DFT results

Calculations on the short-circuited TiN(111)/wz-Al0.67Sc0.33N(0001)/TiN(111) heterostructure with each electrode terminated by its Ti plane (8 cation planes thick, ordered alloy with zigzag chains of the rarer cation, rock-salt TiN strained to fit the film, abrupt single-domain model, with Mo in place of the metal of the electrode's first plane at its top interface, polarized toward the top interface) with r2SCAN+rVV10 (remark: not checked against measurements; the electrode is strained by up to 5.6%) yield a modification-induced shift of the top electron barrier height relative to the unmodified interface of -0.09 eV.